Computed values

compound; symmetry; system; method; remark; result
TaNb3AsP3; Cm; -; GGA-PBE; -; mean density of states in a window of roughly ±0.4 eV centred on EF 0.249 states/eV per atom
Mg4PBr5 (10-10); P-62m, No. 189; 13.6 Å film; r²SCAN; -; theoretical direct gap Eg,dir 3.067 eV
periclase (MgO); -; neutral V_Mg center, 32-atom cell, O-rich; LAK; doubtful: it includes the strain energy of another functional's geometry; formation energy E_f 3.00 eV
Hf3TiO8; Fmm2, No. 42; La_Hf center (8-fold site), 1 in 6; vdW-DF-cx; doubtful; total magnetic moment per cell 0.991 Bohr magnetons
InAl3As4; Amm2, No. 38; -; GFN1-xTB (tight binding); -; mean atomic volume 22.1 Å^3/atom
La4Hf3O12; R-3, No. 148; -; MACE-MPA-0 (machine-learned potential); -; incompressibility 146 GPa
Fe5Ni (100); Cmmm, No. 65; 6.0 Å film; GGA-PBE; -; "mean density of states in a window of roughly ±0.2 eV centred on EF 1.033 states/eV per atom; electron spin polarization in an energy window around EF -60.66 %; highest spin moment of any atom 2.837 Bohr magnetons"
face-centered cubic Ir; -; neutral Ir_i center, 27-atom cell; GGA-PBEsol; -; maximum host-atom displacement 0.370 Å
Ir2PtNiSi4; Pm, No. 6; neutral Ir_Pt center, 32-atom cell, from the pure elements; GGA-PBEsol; doubtful: it includes the strain energy of another functional's geometry; formation energy E_f 0.10 eV
Ti2C; R-3m, No. 166; -; MACE-MPA-0 (machine-learned potential); -; mean atomic volume 13.2 Å^3/atom
polar orthorhombic ZrO2 (100); -; 10.5 Å film; HSE06@PBE; doubtful: the cells may differ in a second way, such as a distortion that only some of them made, so their differences needn't come from the stated change; VBM depth below vacuum 8.53 eV
TiVO3; R-3, No. 148; neutral v_V center, 40-atom cell; GGA-PBE; "not the ground state; doubtful: the moment doesn't fit the electron count, so bands are partly filled on this k-mesh"; "total magnetic moment per cell 18.69 Bohr magnetons; highest spin moment of any atom 2.068 Bohr magnetons"
In2SeS; P1, No. 1; -; HSE06@PBE; -; "theoretical largest Eg near the Fermi energy 1.141 eV; theoretical energy gap between occupied and unoccupied states 1.141 eV"
K4PtPd; R-3m, No. 166; -; GGA-PBEsol; -; incompressibility 14 GPa
LaTaO4 (010); P2/c, No. 13; 11.3 Å film; HSE06@PBE; -; theoretical direct gap Eg,dir 6.077 eV
HfSnC2; Cm; -; GGA-PBE; doubtful; electron band mass 2.24 mₑ